According to r2SCAN+rVV10, KCs2Sb [F-43m] has a volume per atom of 43.2 Å3/atom.
According to r2SCAN+U, V2ThF8 [P422] has a theoretical density of 3.72 g/cm³.
At the r2SCAN+U+rVV10 level, MnTeBr6 [R3] shows a formation energy of -0.71 eV atom⁻¹.
At the r2SCAN+D4 level, the (010) surface of GeNBr [Pca21] shows a surface energy σ of 0.10 J m⁻².
At the HSEsol level, BiCsTe2 [R-3m] shows a calculated E_g (direct) of 1.84 eV, a theoretical density of 6.31 g/cm³ and an energy relative to the most stable decomposition products of -19 meV atom⁻¹.
As measured, SrCl2O8 (phase not stated) has a density of 3 g/cm³ (298 K). At the DFT-r2SCAN level, SrCl2O8 [C2/m] shows a theoretical density of 3.38 g/cm³, an energy relative to the most stable decomposition products of 110 meV atom⁻¹ and an atomization energy per atom of 3.15 eV atom⁻¹.
According to DFT-r2SCAN, AuCsTeO5 [Cmcm] has a volume per atom of 18.8 Å3/atom.
At the DFT-r2SCAN level, RuNiSr2O6 [I4/m] (remark: the magnetic order is undecided) shows a total magnetic moment per atom of 0.40 μB/atom.
According to DFT-PBE, Pb4MgCs2 [Cmc21] has a calculated energy gap of 0.62 eV.
At the r2SCAN+rVV10 level, Sn2Bi2Se2S3 [Pnma] (ISPIN = 1) shows a theoretical density of 6.37 g/cm³ and an atomization energy per atom of 3.41 eV atom⁻¹.
According to r2SCAN+rVV10, SnKCl3 [P21/m] has a total magnetic moment per atom of 0.00 μB/atom.
Experimentally, Fe2CoGa (L2_1, Fm-3m) has a saturation moment per atom of 1.27 μB. According to DFT-r2SCAN, Fe2CoGa [F-43m] has a total magnetic moment per atom of 1.60 μB/atom.
At the r2SCANh level, Ca2SiS4 [Fd-3m] shows a calculated energy gap of 1.74 eV.
According to DFT-PBE, Sr2MoO5 [C2/m] has a theoretical density of 4.02 g/cm³, an energy relative to the most stable decomposition products of 29 meV atom⁻¹ and an atomization energy per atom of 5.73 eV atom⁻¹.
According to DFT-HSE06, La4Rb2O7 [R3m] has a calculated E_g (direct) of 4.29 eV.
According to DFT-PBE, VTiSc2Si2 [P-4m2] has a total magnetic moment per atom of 0.00 μB/atom.
According to DFT-HSE06, CsBF4 [I-42m] has a calculated energy gap of 9.56 eV.
According to r2SCANh, CuMnO5P [C2/c] has a volume per atom of 10.9 Å3/atom.
According to DFT-r2SCAN, CoFe3YB4 [P21/m] (ISPIN = 1) has a modulus of rigidity of 139 GPa and a Young's modulus of elasticity of 352 GPa.
According to r2SCAN+U, Co2F3 [R-3c] has a volume per atom of 11.4 Å3/atom.
In experiments on CrKCl3 (phase not stated), the formation enthalpy is -203.7 kcal/mol. According to r2SCAN+U+rVV10, CrKCl3 [C2/c] has a formation energy of -1.73 eV atom⁻¹.
At the DFT-r2SCAN level, Sn2Cu2Nd [P4/nmm] (remark: 4f moments left out) shows a total magnetic moment per atom of 0.00 μB/atom.
According to DFT-HSE06, DyLiO2 [Pnma] (remark: 4f levels left out) has a calculated E_g (direct) of 6.40 eV.
Measurements on CdTe (zincblende, F-43m) find a band gap of 1.56 eV (300 K). According to DFT-HSE06, rock-salt CdTe [Fm-3m] has a calculated energy gap of 0.00 eV.